Calculated properties

formula	space group	system	theory	remark	result
MgZnO2	Pmc2_1, orthorhombic	Ru substitutional on Zn, ordered phase of the alloy	HSE	-	ZPL (h⁺ capture at q = +1) 1.95 eV; relaxation energy for hole capture in charge state +1 1.26 eV; average phonon energy ⟨ħω⟩ for hole trapping at a defect of charge +1 68 meV; Huang–Rhys factor (lower bound) for hole capture in the +1 charge state 18.7; classical barrier height Eb for nonradiative h⁺ capture at q = +1 0.09 eV
Ga7AlAs8	F-43m, cubic	Pb substitutional on Al, ordered phase of the alloy	DD-RSH-CAM	this method missed its lab check on levels	ZPL (h⁺ capture at q = 0) 1.50 eV; relaxation energy for hole capture in charge state 0 0.15 eV; average phonon energy ⟨ħω⟩ for hole trapping at a defect of charge 0 26 meV; Huang–Rhys factor (lower bound) for hole capture in the 0 charge state 5.9; classical barrier height Eb for nonradiative h⁺ capture at q = 0 2.97 eV; peak photon energy emitted if hole capture by the 0 charge state is radiative 1.34 eV
GaAl3P4	P-43m	Li on Al's site, an ordered alloy	HSE	-	zero-phonon energy for electron capture at a centre of charge -1 1.52 eV; relaxation energy E_rel (electron capture, initial charge -1) 0.36 eV; average phonon energy for electron capture in charge state -1 37 meV; lower bound to the Huang-Rhys S factor for electron capture at a centre in charge state -1 9.7; classical electron capture barrier for charge state -1 0.94 eV; photoluminescence peak energy for radiative recombination of a conduction-band electron with the defect in charge state -1 1.16 eV